DFT results

Ti2AlN MAX phase | DFT (r2SCAN) | energy released upon reaction with solid Ni 0.95 eV per Ni atom | first-step mass gain due to Ni uptake 17.2 %